Computed values

crystal	symmetry	system	functional	remark	result
neodymium silver telluride Nd$_{5}$AgTe$_{4}$	Immm, No. 71	-	hybrid DFT (HSE06)	4f levels left out	computed energy gap 0.0 eV
CeB12	Fm-3m	(210) surface	DFT (r2SCAN)	-	specific surface energy 2.9 J m-2
TiW3B4	Pmm2	(001) surface	DFT (r2SCAN)	-	specific surface energy 3.0 J m-2
PbGeS$_{2}$	Pmc2$_{1}$, No. 26	-	r2SCAN+rVV10	-	G 25 GPa; E-modulus 62 GPa